DFT results

Formula & System & Functional & Final length of the Al-N bond formed in the reaction [Å] \\
\hline
β-Si3N4(0001) terminated with 6.0 NH2 and 6.0 NH groups per nm² & reaction N-AlEt2* + N2H4 → N-AlEt(NHNH2)* + C2H6 (co-reactant's ligand exchange; following N-H* + AlEt3 → N-AlEt2* + C2H6; the grafted Al is bonded to one N and two NH2 of the surface), slab area 1.50 nm² per cell & r2SCAN+rVV10 & 1.87 \\